a Ge vacancy near the heterointerface of Si$_{0.75}$Ge$_{0.25}$ coherently grown on Si(001) (4.9 Å into the Si0.75Ge0.25 from interface 1, at a site bonded to 1 Ge + 3 Si) was studied in DFT-HSE06 (remark: one site in one model; one charge is only metastable; this method missed its lab check), where its ε(+2/+1) − E$_{VBM}$, Si$_{0.75}$Ge$_{0.25}$ equals -0.22 eV, its trap level (+2/+1) below E$_{C}$ of Si$_{0.75}$Ge$_{0.25}$ equals 1.13 eV, its E(+2/+1) − E$_{V}$, with E$_{V}$ of Si equals 0.04 eV, its E$_{CBM}$(Si) − ε(+2/+1) equals 1.08 eV, its ε(+1/0) − E$_{VBM}$, Si$_{0.75}$Ge$_{0.25}$ equals -0.16 eV and its trap level (+1/0) below E$_{C}$ of Si$_{0.75}$Ge$_{0.25}$ equals 1.07 eV.

A Si dangling bond (backed by three Si, a centre of the Pb family) with N in place of the Si near the interface of SiO$_{2}$ on biaxially strained Si$_{0.75}$Ge$_{0.25}$(110) (in-plane lattice constant of Si) (0.8 Å into the Si0.75Ge0.25 from interface 2) was studied in DFT-r2SCAN (remark: one site in one model; one charge is only metastable; the same calculation in HSE06 missed its lab check), where its ε(0/-2) − E$_{VBM}$, Si$_{0.75}$Ge$_{0.25}$ equals 1.47 eV.

a Si dangling bond (back-bonded to two Ge and one Si) near the HfO$_{2}$/SiO$_{2}$/Si$_{0.75}$Ge$_{0.25}$(001) interface with Si$_{0.75}$Ge$_{0.25}$ strained to Si (0.6 Å into the Si0.75Ge0.25 from interface 4, the lower (001) face of Si0.75Ge0.25 against SiO2) was studied in TASK (remark: one site in one model; one charge is only metastable; the same calculation in HSE06 failed its lab check on Si and SiC), where its ε(+1/0) − E$_{VBM}$, Si$_{0.75}$Ge$_{0.25}$ equals -0.45 eV.